DFT results

formula, space group, functional, ΔHf [eV atom⁻¹]
PrCdCo2O6, R32, r2SCAN, -1.77